* hydroxylated α-Al2O3(0001), with 15.3 bridging OH per nm², band of the bend of OH bonded to two Al and Hf (the higher in wavenumber of 2 such; 2 modes per cell) at the reacting site before the step O-H* + O-Hf(OH)3* → (O)2Hf(OH)2* + H2O (earlier: HfCl4 binds at O-H and loses Cl as HCl, then H2O replaces the grafted group's Cl with OH, releasing HCl (three times)), 1.4 nm² cell: PBEsol (remark: not checked against measurements) IR band intensity per simulation cell (electric field along the surface normal) 74 km/mol
* Si(110) slab with H atoms on the remaining surface sites, band of the bend of SiH bonded to three Si (4 modes per cell) beside the reacting site before the step PH3(g) → PH2* + H* (at two bonded surface atoms (bare Ge and bare Ge)), cell covering 1.3 square nanometres: PBEsol (remark: not checked against measurements; rough, from few k-points) in-plane infrared intensity I_x + I_y per cell 1200 km/mol
* hydroxylated (101) face of α-cristobalite SiO₂ with 4.9 OH nm⁻² present as single silanols, band of the C-O stretch of CO bonded to Ru (the higher in wavenumber of 2 such; one mode per cell) at the reacting site before the step O-Ru(C5H5)(CO)2* + H2O → O-Ru(OH)(CO)2* + CpH (earlier: RuCpEt(CO)2 binds at O-H and loses Et as C2H6), cell covering 1.6 square nanometres: PBEsol (remark: not checked against measurements) IR band intensity per simulation cell (electric field along the surface normal) 0.0 km/mol
* β-Si3N4(10-10) with 4.5 NH2 and 4.5 NH per nm², band of the wag of NH2 bonded to Hf and Si (mixed with the twist of NH2 bonded to Hf and Si; one mode per cell) at the reacting site after the step N-H* + HfCl4 → N-HfCl3* + HCl, 1.3 nm² cell: r²SCAN+rVV10 (remark: not checked against measurements; the product may have lower forms) IR band intensity per simulation cell (electric field along the surface normal) 31 km/mol